According to DFT (r2SCAN), a neutral B-site vacancy (V_B) in GaBN2 (space group #156) (36-atom cell) (remark: doubtful: the moment doesn't fit the electron count, so bands are partly filled on this k-mesh) has a total spin moment per cell of 2.47 μB and a largest single-site spin moment (m_max) of 0.424 μB.
According to PW91, Ge substituting for Ga (Ge_Ga) (next to 3 As and 1 Sb) in GaIn2SbAs2 (space group #156) (1 in 6) (remark: doubtful) has a total spin moment per cell of 0.000 μB and a largest single-site spin moment (m_max) of 0.000 μB.